Computed values

OH-terminated α-cristobalite SiO₂(101) with 4.9 single Si-OH groups per nm², band of the Si-O stretch of OH bonded to Hf and Si (one mode per cell) at the reacting site before the step O-Hf(OMe)3* → O-HfH(OMe)2* + H2C=O (earlier: Hf(OMe)4 monomer binds at O-H and loses OMe as MeOH), in-plane cell area of 1.6 nm² by r2SCAN+rVV10 (remark: such values missed their lab check in r2SCAN+rVV10) -> ν̃_harm 853 cm⁻¹, harmonic wavenumber with deuterium substituted for hydrogen 858 cm⁻¹
polar orthorhombic HfO₂ (Pca2₁), Sc_{Hf}-Si_{Hf} associate, charge -2, C1 symmetry, local vibrational mode: the only one, mainly a stretch of O-Si by HSE06 at r2SCAN's lattice (remark: its lab check passed, but had no case like this; may lie within the host's longitudinal optical band) -> ν_harm 840 cm⁻¹
NH₂/NH-terminated β-Si₃N₄(0001) (6.0 NH₂ nm⁻², 6.0 NH nm⁻²), band of the bend of NH bonded to two Si (mixed with the antisymmetric Si-N stretch of NH bonded to two Si; the higher in wavenumber of 2 such; 2 modes per cell) at the reacting site after the step N-H* + HfCl4 → N-HfCl3* + HCl, in-plane cell area of 1.5 nm² by rev-vdW-DF2 (remark: such values missed their lab check in r2SCAN+rVV10; the product may have lower forms) -> harmonic vibrational frequency (intensity-weighted average) 1134 cm⁻¹
Ru(0001) covered by a quarter monolayer of hcp-hollow O in a (2×2) structure, band of the antisymmetric C-H stretch of CH3 bonded to In (4 modes per cell) at the reacting site after the step InMe3 → InMe2* + Me*, in-plane cell area of 1.0 nm² by r2SCAN+rVV10 (remark: such values missed their lab check in r2SCAN+rVV10; the product may have lower forms) -> harmonic vibrational frequency (intensity-weighted average) 3135 cm⁻¹, anharmonic frequency (Morse estimate) 3006 cm⁻¹, harmonic wavenumber with deuterium substituted for hydrogen 2322 cm⁻¹
amorphous InGaZnO₄ with a surface OH density of 6.9 nm⁻², band of the Al-Cl stretch of Cl bonded to Al (one mode per cell) at the reacting site before the step O-AlCl2* + H2O → O-AlCl(OH)* + HCl (earlier: AlCl3 monomer binds at O-H and loses Cl as HCl), in-plane cell area of 1.2 nm² by rev-vdW-DF2 (remark: such values missed their lab check in r2SCAN+rVV10; one small patch, and a learned potential made the glass) -> ν̃_harm 519 cm⁻¹
silicon (100)-(2×1) surface with one OH group and one hydrogen atom per dimer and the groups lined up on one side of the row, band of the Si-H stretch of SiH bonded to three Si (2 modes per cell) at the reacting site after the step O-H* + O-MoO2Cl* → (O)2MoO2* + HCl (earlier: MoO2Cl2 binds at O-H and loses Cl as HCl), in-plane cell area of 1.2 nm² by r2SCAN+rVV10 (remark: the product may have lower forms) -> harmonic vibrational frequency (intensity-weighted average) 2178 cm⁻¹, anharmonic frequency (Morse estimate) 2099 cm⁻¹, harmonic wavenumber with deuterium substituted for hydrogen 1567 cm⁻¹